Calculated properties

hafnium zirconate (No. 65), rhenium at the hafnium position (Re_Hf) | HSE06 | minimum Re–O interatomic distance in charge state 0 2.04 Å | Re off-site displacement, q = 0 0.00 Å | minimum Re–O interatomic distance in charge state -1 2.06 Å | Re off-site displacement, q = -1 0.00 Å | minimum Re–O interatomic distance in charge state -2 2.05 Å | Re off-site displacement, q = -2 0.16 Å
MgZnO2 (Pmc21) with 12.5% of the Mg sites occupied by Sb (2.6×10²¹ cm⁻³), ordered alloy, periodic neutral dopants, undoped r2SCAN lattice parameters, site sym. m, w/o SOC | TASK on r²SCAN geometries (remark: not checked against measurements; the host is distorted throughout the cell; another form is close in energy, and other methods may prefer it) | theoretical ε̄_p(maj) − EV of the in-gap Sb p level, majority spin 3.24 eV | theoretical bottom of the majority-spin Sb p level in the gap above the valence band edge 3.18 eV | theoretical majority-spin Sb p gap-level top, E − E_VBM 3.28 eV | electron occupancy of the spin-up (majority) Sb p level in the gap 100 % | majority-spin Sb p gap-level weight on Sb 53 %
elementary step Nb(CH3)3Cl2* → Nb(CH2)(CH3)2Cl2* + H* on the Si-terminated (10-12) surface of NbSi2 at a preadsorbed Si coverage of 13.7 nm⁻², slab cell with a surface area of 1.53 nm² | rev-vdW-DF2 (remark: the layer has a lower arrangement that the search missed) | length of the breaking C-H bond in the transition state 1.82 Å | modulus of the imaginary harmonic frequency of the transition structure on a rigid slab 226 cm^-1 | net Bader charge of the adsorbate at the transition state -1.02 e | ZPE correction to Ea,fwd -0.16 eV
bixbyite indium sesquioxide (No. 206), arsenic at the oxygen position (As_O) | HSE06 (remark: an unsure finite-size correction; the carriers may be the host's own; a charge may not be stable; the host's gap may be too narrow; not checked against measurements) | transition level ε(7+/5+) measured from the VBM 0.55 eV | transition level ε(7+/5+) measured down from the CBM 2.06 eV
solid Ru(C10H16)(cod) (C10H16 has SMILES C=C[CH-]CCC(C)=C([CH2-])C), molecular crystal, orthorhombic, Pbca, Z = 8 | r²SCAN+rVV10//rev-vdW-DF2 (remark: the same calculation in rev-vdW-DF2 missed its lab check on differences between like compounds) | vibrationless sublimation energy Δ_subE at 0 K 124.9 kJ/mol | ΔH_sub(298 K) estimated as ΔE_static − 2RT 120.0 kJ/mol
4H-SiC (P63mc), S on C's site next to interstitial H, on the quasi-cubic site of C, net spin 0 μB at charge +3 and 1 μB at charge +2 | DD-r²SCAN (remark: a lower electronic state was found; it has rearranged away from the named sites; one charge is never the lowest (negative U); the pair isn't bound at some charges; one vibration describes it poorly; such barriers missed their lab check, and real ones can be far lower) | classical hole trapping barrier from configuration-coordinate potential energy curves, defect charge +2 before capture 0.21 eV
hydroxylated α-Al2O3(0001), with 15.3 bridging OH per nm², adsorbed product of the step O-AlMe2* → O-Al(CH2)* + CH4 (earlier: AlMe3 monomer binds at O-H and loses Me as CH4), coverage 0.73 per nm² | r²SCAN on r²SCAN+rVV10 geometries (remark: the product may have lower forms) | change in vacuum level on adsorption (after minus before) 1.47 eV
silicon carbodiimide nitride (No. 41), aluminum at the carbon position (Al_C) | DD-RSH-CAM (remark: the carriers may be the host's own; a charge may not be stable; this method missed its lab check) | lowest thermodynamically stable charge state -3 e